First-principles data

## MgHg$_{2}$STe$_{2}$ (Cm)
r2SCAN-L results
remark: doubtful: the gap is so narrow that the bands may be crossed or inverted
theoretical band gap: 0.11 eV

## Cr$_{2}$Al intermetallic (P-3m1), (10-10)-oriented surface, 14.1 Å film
DFT-r2SCAN results
theoretical band gap: 0.00 eV

## YAgAl intermetallic (P-6m2), (11-20)-oriented surface, 6.9 Å film
DFT-r2SCAN results
theoretical band gap: 0.00 eV

## MgSc$_{3}$Ru$_{2}$ intermetallic (P4/mmm), (110)-oriented surface, 9.1 Å film
DFT (LDA) results
theoretical band gap: 0.00 eV

## AuCu$_{4}$Ag$_{2}$In$_{2}$ intermetallic (C2/m)
DFT-HSE06 results
theoretical band gap: 0.00 eV

## RhPt$_{4}$Al$_{5}$ intermetallic (P4/m), (101)-oriented surface, 8.5 Å film
DFT (LDA) results
theoretical band gap: 0.00 eV

## Ca3TeC3 (P-6m2)
DD-RSH-CAM results
theoretical band gap: 1.75 eV

## zinc-blende HgSe
DFT-HSE06 results
theoretical band gap: 0.00 eV
measured: band gap 0.0 eV (zero-gap material)